Simulation summary

binary-encounter-Bethe (BEB) theory on Hartree-Fock orbitals with an ωB97M-V threshold gives gaseous SiBr(OMe)3 (name: bromotrimethoxysilane) (remark: not checked against measurements) an electron-impact ionisation rate coefficient for Maxwellian electrons at kT = 2 eV of 3e-16 m³/s, an electron-impact ionisation rate coefficient for Maxwellian electrons at kT = 3 eV of 2.8e-15 m³/s, an electron-impact ionisation rate coefficient for Maxwellian electrons at kT = 5 eV of 2e-14 m³/s and an electron-impact ionisation rate coefficient for Maxwellian electrons at kT = 10 eV of 1.1e-13 m³/s.
binary-encounter-Bethe (BEB) theory on Hartree-Fock orbitals with an ωB97M-V threshold predicts that gaseous Rh(acac)2 (name: bis(acetylacetonato)rhodium) (remark: not checked against measurements; Hartree-Fock's electronic state may differ from DFT's) has an electron-impact ionisation rate coefficient for Maxwellian electrons at kT = 2 eV of 8.4e-16 m³/s, an electron-impact ionisation rate coefficient for Maxwellian electrons at kT = 3 eV of 5.9e-15 m³/s, an electron-impact ionisation rate coefficient for Maxwellian electrons at kT = 5 eV of 3.7e-14 m³/s and an electron-impact ionisation rate coefficient for Maxwellian electrons at kT = 10 eV of 2e-13 m³/s.
binary-encounter-Bethe (BEB) theory on Hartree-Fock orbitals with an ωB97M-V threshold gives gaseous Mo(SiH3)F5 (name: pentafluoro(silyl)molybdenum) (remark: not checked against measurements; Hartree-Fock's electronic state may differ from DFT's) an electron-impact ionisation rate coefficient for Maxwellian electrons at kT = 2 eV of 7e-17 m³/s, an electron-impact ionisation rate coefficient for Maxwellian electrons at kT = 3 eV of 7.7e-16 m³/s, an electron-impact ionisation rate coefficient for Maxwellian electrons at kT = 5 eV of 7.1e-15 m³/s and an electron-impact ionisation rate coefficient for Maxwellian electrons at kT = 10 eV of 5.2e-14 m³/s.
binary-encounter-Bethe (BEB) theory on Hartree-Fock orbitals with an ωB97M-V threshold predicts that gaseous Ni(CO)2(thf) (name: dicarbonyl(tetrahydrofuran)nickel) (remark: not checked against measurements; its ionization threshold is unsure; Hartree-Fock's electronic state may differ from DFT's) has an electron-impact ionisation rate coefficient for Maxwellian electrons at kT = 2 eV of 4.7e-16 m³/s, an electron-impact ionisation rate coefficient for Maxwellian electrons at kT = 3 eV of 2.9e-15 m³/s, an electron-impact ionisation rate coefficient for Maxwellian electrons at kT = 5 eV of 1.8e-14 m³/s and an electron-impact ionisation rate coefficient for Maxwellian electrons at kT = 10 eV of 1.1e-13 m³/s.
binary-encounter-Bethe (BEB) theory on Hartree-Fock orbitals with an ωB97M-V threshold predicts that gaseous AlH(NCO) (name: hydrido(isocyanato)aluminium) (remark: not checked against measurements) has an electron-impact ionisation rate coefficient for Maxwellian electrons at kT = 2 eV of 3.9e-16 m³/s, an electron-impact ionisation rate coefficient for Maxwellian electrons at kT = 3 eV of 2.3e-15 m³/s, an electron-impact ionisation rate coefficient for Maxwellian electrons at kT = 5 eV of 1.2e-14 m³/s and an electron-impact ionisation rate coefficient for Maxwellian electrons at kT = 10 eV of 5.6e-14 m³/s.
binary-encounter-Bethe (BEB) theory on Hartree-Fock orbitals with an ωB97M-V threshold predicts that gaseous Mo(OH)2 (name: dihydroxomolybdenum) (remark: not checked against measurements; Hartree-Fock's electronic state may differ from DFT's) has an electron-impact ionisation rate coefficient for Maxwellian electrons at kT = 2 eV of 3.7e-16 m³/s, an electron-impact ionisation rate coefficient for Maxwellian electrons at kT = 3 eV of 2.3e-15 m³/s, an electron-impact ionisation rate coefficient for Maxwellian electrons at kT = 5 eV of 1.3e-14 m³/s and an electron-impact ionisation rate coefficient for Maxwellian electrons at kT = 10 eV of 6e-14 m³/s.
binary-encounter-Bethe (BEB) theory on Hartree-Fock orbitals with an ωB97M-V threshold gives gaseous MoCpBr (name: bromo(cyclopentadienyl)molybdenum) (remark: not checked against measurements; Hartree-Fock's electronic state may differ from DFT's) an electron-impact ionisation rate coefficient for Maxwellian electrons at kT = 2 eV of 1.1e-15 m³/s, an electron-impact ionisation rate coefficient for Maxwellian electrons at kT = 3 eV of 6.5e-15 m³/s, an electron-impact ionisation rate coefficient for Maxwellian electrons at kT = 5 eV of 3.5e-14 m³/s and an electron-impact ionisation rate coefficient for Maxwellian electrons at kT = 10 eV of 1.6e-13 m³/s.
binary-encounter-Bethe (BEB) theory on Hartree-Fock orbitals with an ωB97M-V threshold predicts that gaseous Mo(CO)4(PH3) (name: tetracarbonyl(phosphine)molybdenum) (remark: not checked against measurements; Hartree-Fock's electronic state may differ from DFT's) has an electron-impact ionisation rate coefficient for Maxwellian electrons at kT = 2 eV of 1.4e-15 m³/s, an electron-impact ionisation rate coefficient for Maxwellian electrons at kT = 3 eV of 7.2e-15 m³/s, an electron-impact ionisation rate coefficient for Maxwellian electrons at kT = 5 eV of 3.4e-14 m³/s and an electron-impact ionisation rate coefficient for Maxwellian electrons at kT = 10 eV of 1.5e-13 m³/s.
binary-encounter-Bethe (BEB) theory on Hartree-Fock orbitals with an ωB97M-V threshold gives gaseous TaF4(NH2) (name: amidotetrafluorotantalum) (remark: not checked against measurements; Hartree-Fock's electronic state may differ from DFT's) an electron-impact ionisation rate coefficient for Maxwellian electrons at kT = 2 eV of 4.8e-17 m³/s, an electron-impact ionisation rate coefficient for Maxwellian electrons at kT = 3 eV of 5.3e-16 m³/s, an electron-impact ionisation rate coefficient for Maxwellian electrons at kT = 5 eV of 5e-15 m³/s and an electron-impact ionisation rate coefficient for Maxwellian electrons at kT = 10 eV of 3.8e-14 m³/s.
binary-encounter-Bethe (BEB) theory on Hartree-Fock orbitals with an ωB97M-V threshold predicts that gaseous TaCl4(O2CH) (name: tetrachloro(formato)tantalum) (remark: not checked against measurements; Hartree-Fock's electronic state may differ from DFT's) has an electron-impact ionisation rate coefficient for Maxwellian electrons at kT = 2 eV of 1.9e-16 m³/s, an electron-impact ionisation rate coefficient for Maxwellian electrons at kT = 3 eV of 2.2e-15 m³/s, an electron-impact ionisation rate coefficient for Maxwellian electrons at kT = 5 eV of 1.9e-14 m³/s and an electron-impact ionisation rate coefficient for Maxwellian electrons at kT = 10 eV of 1.1e-13 m³/s.
binary-encounter-Bethe (BEB) theory on Hartree-Fock orbitals with an ωB97M-V threshold predicts that gaseous BMeCl2 (name: dichloro(methyl)borane) (remark: not checked against measurements) has an electron-impact ionisation rate coefficient for Maxwellian electrons at kT = 2 eV of 1.3e-16 m³/s, an electron-impact ionisation rate coefficient for Maxwellian electrons at kT = 3 eV of 1.4e-15 m³/s, an electron-impact ionisation rate coefficient for Maxwellian electrons at kT = 5 eV of 1.1e-14 m³/s and an electron-impact ionisation rate coefficient for Maxwellian electrons at kT = 10 eV of 6.7e-14 m³/s.
binary-encounter-Bethe (BEB) theory on Hartree-Fock orbitals with an ωB97M-V threshold predicts that gaseous BHMe (name: hydrido(methyl)boron) (remark: not checked against measurements) has an electron-impact ionisation rate coefficient for Maxwellian electrons at kT = 2 eV of 3.2e-16 m³/s, an electron-impact ionisation rate coefficient for Maxwellian electrons at kT = 3 eV of 1.8e-15 m³/s, an electron-impact ionisation rate coefficient for Maxwellian electrons at kT = 5 eV of 9.2e-15 m³/s and an electron-impact ionisation rate coefficient for Maxwellian electrons at kT = 10 eV of 4.2e-14 m³/s.
binary-encounter-Bethe (BEB) theory on Hartree-Fock orbitals with an ωB97M-V threshold gives gaseous RhF2(OH) (name: difluoro(hydroxo)rhodium) (remark: not checked against measurements; Hartree-Fock's electronic state may differ from DFT's) an electron-impact ionisation rate coefficient for Maxwellian electrons at kT = 2 eV of 3.5e-17 m³/s, an electron-impact ionisation rate coefficient for Maxwellian electrons at kT = 3 eV of 4.6e-16 m³/s, an electron-impact ionisation rate coefficient for Maxwellian electrons at kT = 5 eV of 4.6e-15 m³/s and an electron-impact ionisation rate coefficient for Maxwellian electrons at kT = 10 eV of 3.4e-14 m³/s.
binary-encounter-Bethe (BEB) theory on Hartree-Fock orbitals with an ωB97M-V threshold predicts that gaseous Co(SiH3)(CO)2 (name: dicarbonyl(silyl)cobalt) (remark: not checked against measurements; its ionization threshold is unsure; Hartree-Fock's electronic state may differ from DFT's; a ground state's spin is unsure) has an electron-impact ionisation rate coefficient for Maxwellian electrons at kT = 2 eV of 4.6e-16 m³/s, an electron-impact ionisation rate coefficient for Maxwellian electrons at kT = 3 eV of 3.1e-15 m³/s, an electron-impact ionisation rate coefficient for Maxwellian electrons at kT = 5 eV of 1.7e-14 m³/s and an electron-impact ionisation rate coefficient for Maxwellian electrons at kT = 10 eV of 8.4e-14 m³/s.
binary-encounter-Bethe (BEB) theory on Hartree-Fock orbitals with an ωB97M-V threshold predicts that gaseous WF4 (name: tungsten tetrafluoride) (remark: not checked against measurements; Hartree-Fock's electronic state may differ from DFT's) has an electron-impact ionisation rate coefficient for Maxwellian electrons at kT = 2 eV of 9.2e-17 m³/s, an electron-impact ionisation rate coefficient for Maxwellian electrons at kT = 3 eV of 7.3e-16 m³/s, an electron-impact ionisation rate coefficient for Maxwellian electrons at kT = 5 eV of 5.2e-15 m³/s and an electron-impact ionisation rate coefficient for Maxwellian electrons at kT = 10 eV of 3.3e-14 m³/s.
binary-encounter-Bethe (BEB) theory on Hartree-Fock orbitals with an ωB97M-V threshold predicts that gaseous In(hmds) (name: (bis(trimethylsilyl)amido)indium) (remark: not checked against measurements) has an electron-impact ionisation rate coefficient for Maxwellian electrons at kT = 2 eV of 8.8e-16 m³/s, an electron-impact ionisation rate coefficient for Maxwellian electrons at kT = 3 eV of 6.4e-15 m³/s, an electron-impact ionisation rate coefficient for Maxwellian electrons at kT = 5 eV of 4e-14 m³/s and an electron-impact ionisation rate coefficient for Maxwellian electrons at kT = 10 eV of 2.1e-13 m³/s.
binary-encounter-Bethe (BEB) theory on Hartree-Fock orbitals with an ωB97M-V threshold predicts that gaseous Ru(O2CH)2 (name: bis(formato)ruthenium) (remark: not checked against measurements; Hartree-Fock's electronic state may differ from DFT's) has an electron-impact ionisation rate coefficient for Maxwellian electrons at kT = 2 eV of 1.6e-16 m³/s, an electron-impact ionisation rate coefficient for Maxwellian electrons at kT = 3 eV of 1.5e-15 m³/s, an electron-impact ionisation rate coefficient for Maxwellian electrons at kT = 5 eV of 1.2e-14 m³/s and an electron-impact ionisation rate coefficient for Maxwellian electrons at kT = 10 eV of 7.1e-14 m³/s.
binary-encounter-Bethe (BEB) theory on Hartree-Fock orbitals with an ωB97M-V threshold gives gaseous NiCl2(NHMe2) (name: dichloro(dimethylamine)nickel) (remark: not checked against measurements; its ionization threshold is unsure; Hartree-Fock's electronic state may differ from DFT's) an electron-impact ionisation rate coefficient for Maxwellian electrons at kT = 2 eV of 3.1e-16 m³/s, an electron-impact ionisation rate coefficient for Maxwellian electrons at kT = 3 eV of 2.8e-15 m³/s, an electron-impact ionisation rate coefficient for Maxwellian electrons at kT = 5 eV of 2e-14 m³/s and an electron-impact ionisation rate coefficient for Maxwellian electrons at kT = 10 eV of 1.1e-13 m³/s.
binary-encounter-Bethe (BEB) theory on Hartree-Fock orbitals with an ωB97M-V threshold gives gaseous InMe2(OSiH3) (name: dimethyl(siloxo)indium) (remark: not checked against measurements) an electron-impact ionisation rate coefficient for Maxwellian electrons at kT = 2 eV of 2.9e-16 m³/s, an electron-impact ionisation rate coefficient for Maxwellian electrons at kT = 3 eV of 2.6e-15 m³/s, an electron-impact ionisation rate coefficient for Maxwellian electrons at kT = 5 eV of 1.8e-14 m³/s and an electron-impact ionisation rate coefficient for Maxwellian electrons at kT = 10 eV of 9.9e-14 m³/s.
binary-encounter-Bethe (BEB) theory on Hartree-Fock orbitals with an ωB97M-V threshold gives gaseous BH(NH3) (name: amminehydridoboron) (remark: not checked against measurements; a ground state's spin is unsure) an electron-impact ionisation rate coefficient for Maxwellian electrons at kT = 2 eV of 1.5e-15 m³/s, an electron-impact ionisation rate coefficient for Maxwellian electrons at kT = 3 eV of 6.2e-15 m³/s, an electron-impact ionisation rate coefficient for Maxwellian electrons at kT = 5 eV of 2.2e-14 m³/s and an electron-impact ionisation rate coefficient for Maxwellian electrons at kT = 10 eV of 7.1e-14 m³/s.
binary-encounter-Bethe (BEB) theory on Hartree-Fock orbitals with an ωB97M-V threshold predicts that gaseous Si(OMe)3(OCH2CF3) (name: trimethoxy(2,2,2-trifluoroethoxy)silane) (remark: not checked against measurements) has an electron-impact ionisation rate coefficient for Maxwellian electrons at kT = 2 eV of 1.8e-16 m³/s, an electron-impact ionisation rate coefficient for Maxwellian electrons at kT = 3 eV of 1.9e-15 m³/s, an electron-impact ionisation rate coefficient for Maxwellian electrons at kT = 5 eV of 1.6e-14 m³/s and an electron-impact ionisation rate coefficient for Maxwellian electrons at kT = 10 eV of 1.1e-13 m³/s.
binary-encounter-Bethe (BEB) theory on Hartree-Fock orbitals with an ωB97M-V threshold predicts that gaseous BCl(NH2)2 (name: diaminochloroborane) (remark: not checked against measurements) has an electron-impact ionisation rate coefficient for Maxwellian electrons at kT = 2 eV of 2.1e-16 m³/s, an electron-impact ionisation rate coefficient for Maxwellian electrons at kT = 3 eV of 1.8e-15 m³/s, an electron-impact ionisation rate coefficient for Maxwellian electrons at kT = 5 eV of 1.2e-14 m³/s and an electron-impact ionisation rate coefficient for Maxwellian electrons at kT = 10 eV of 6.5e-14 m³/s.
binary-encounter-Bethe (BEB) theory on Hartree-Fock orbitals with an ωB97M-V threshold predicts that gaseous GeF4(SMe2) (name: (dimethyl sulfide)tetrafluorogermanium) (remark: not checked against measurements) has an electron-impact ionisation rate coefficient for Maxwellian electrons at kT = 2 eV of 1.1e-16 m³/s, an electron-impact ionisation rate coefficient for Maxwellian electrons at kT = 3 eV of 1.2e-15 m³/s, an electron-impact ionisation rate coefficient for Maxwellian electrons at kT = 5 eV of 1e-14 m³/s and an electron-impact ionisation rate coefficient for Maxwellian electrons at kT = 10 eV of 6.9e-14 m³/s.
binary-encounter-Bethe (BEB) theory on Hartree-Fock orbitals with an ωB97M-V threshold predicts that gaseous CuBr2 (name: copper dibromide) (remark: not checked against measurements; Hartree-Fock's electronic state may differ from DFT's) has an electron-impact ionisation rate coefficient for Maxwellian electrons at kT = 2 eV of 3.9e-16 m³/s, an electron-impact ionisation rate coefficient for Maxwellian electrons at kT = 3 eV of 3.1e-15 m³/s, an electron-impact ionisation rate coefficient for Maxwellian electrons at kT = 5 eV of 1.9e-14 m³/s and an electron-impact ionisation rate coefficient for Maxwellian electrons at kT = 10 eV of 8.9e-14 m³/s.
binary-encounter-Bethe (BEB) theory on Hartree-Fock orbitals with an ωB97M-V threshold gives gaseous ReO2(OMe) (name: methoxodioxorhenium) (remark: not checked against measurements; Hartree-Fock's electronic state may differ from DFT's) an electron-impact ionisation rate coefficient for Maxwellian electrons at kT = 2 eV of 1.8e-16 m³/s, an electron-impact ionisation rate coefficient for Maxwellian electrons at kT = 3 eV of 1.5e-15 m³/s, an electron-impact ionisation rate coefficient for Maxwellian electrons at kT = 5 eV of 1e-14 m³/s and an electron-impact ionisation rate coefficient for Maxwellian electrons at kT = 10 eV of 6.1e-14 m³/s.
binary-encounter-Bethe (BEB) theory on Hartree-Fock orbitals with an ωB97M-V threshold gives gaseous CH3CO (name: acetyl radical) (remark: not checked against measurements) an electron-impact ionisation rate coefficient for Maxwellian electrons at kT = 2 eV of 1.4e-16 m³/s, an electron-impact ionisation rate coefficient for Maxwellian electrons at kT = 3 eV of 9.1e-16 m³/s, an electron-impact ionisation rate coefficient for Maxwellian electrons at kT = 5 eV of 5.7e-15 m³/s and an electron-impact ionisation rate coefficient for Maxwellian electrons at kT = 10 eV of 3.3e-14 m³/s.
binary-encounter-Bethe (BEB) theory on Hartree-Fock orbitals with an ωB97M-V threshold predicts that gaseous PtF2 (name: platinum difluoride) (remark: not checked against measurements; Hartree-Fock's electronic state may differ from DFT's) has an electron-impact ionisation rate coefficient for Maxwellian electrons at kT = 2 eV of 3.6e-17 m³/s, an electron-impact ionisation rate coefficient for Maxwellian electrons at kT = 3 eV of 4.5e-16 m³/s, an electron-impact ionisation rate coefficient for Maxwellian electrons at kT = 5 eV of 4.3e-15 m³/s and an electron-impact ionisation rate coefficient for Maxwellian electrons at kT = 10 eV of 3e-14 m³/s.
binary-encounter-Bethe (BEB) theory on Hartree-Fock orbitals with an ωB97M-V threshold gives gaseous CHFCl (name: chlorofluoromethyl radical) (remark: not checked against measurements) an electron-impact ionisation rate coefficient for Maxwellian electrons at kT = 2 eV of 1.2e-16 m³/s, an electron-impact ionisation rate coefficient for Maxwellian electrons at kT = 3 eV of 9.2e-16 m³/s, an electron-impact ionisation rate coefficient for Maxwellian electrons at kT = 5 eV of 6.2e-15 m³/s and an electron-impact ionisation rate coefficient for Maxwellian electrons at kT = 10 eV of 3.5e-14 m³/s.
binary-encounter-Bethe (BEB) theory on Hartree-Fock orbitals with an ωB97M-V threshold predicts that gaseous SbFBr (name: bromofluoroantimony) (remark: not checked against measurements) has an electron-impact ionisation rate coefficient for Maxwellian electrons at kT = 2 eV of 3.7e-16 m³/s, an electron-impact ionisation rate coefficient for Maxwellian electrons at kT = 3 eV of 2.6e-15 m³/s, an electron-impact ionisation rate coefficient for Maxwellian electrons at kT = 5 eV of 1.5e-14 m³/s and an electron-impact ionisation rate coefficient for Maxwellian electrons at kT = 10 eV of 6.9e-14 m³/s.
binary-encounter-Bethe (BEB) theory on Hartree-Fock orbitals with an ωB97M-V threshold gives gaseous SiCl2(NH2) (name: amidodichlorosilicon) (remark: not checked against measurements) an electron-impact ionisation rate coefficient for Maxwellian electrons at kT = 2 eV of 3.5e-16 m³/s, an electron-impact ionisation rate coefficient for Maxwellian electrons at kT = 3 eV of 2.5e-15 m³/s, an electron-impact ionisation rate coefficient for Maxwellian electrons at kT = 5 eV of 1.6e-14 m³/s and an electron-impact ionisation rate coefficient for Maxwellian electrons at kT = 10 eV of 8.1e-14 m³/s.
binary-encounter-Bethe (BEB) theory on Hartree-Fock orbitals with an ωB97M-V threshold gives gaseous SeOF2 (name: difluorooxoselenium) (remark: not checked against measurements) an electron-impact ionisation rate coefficient for Maxwellian electrons at kT = 2 eV of 2.8e-17 m³/s, an electron-impact ionisation rate coefficient for Maxwellian electrons at kT = 3 eV of 3.6e-16 m³/s, an electron-impact ionisation rate coefficient for Maxwellian electrons at kT = 5 eV of 3.5e-15 m³/s and an electron-impact ionisation rate coefficient for Maxwellian electrons at kT = 10 eV of 2.6e-14 m³/s.
binary-encounter-Bethe (BEB) theory on Hartree-Fock orbitals with an ωB97M-V threshold gives gaseous C2N2 (name: cyanogen) (remark: not checked against measurements) an electron-impact ionisation rate coefficient for Maxwellian electrons at kT = 2 eV of 3e-17 m³/s, an electron-impact ionisation rate coefficient for Maxwellian electrons at kT = 3 eV of 4.2e-16 m³/s, an electron-impact ionisation rate coefficient for Maxwellian electrons at kT = 5 eV of 4.1e-15 m³/s and an electron-impact ionisation rate coefficient for Maxwellian electrons at kT = 10 eV of 2.8e-14 m³/s.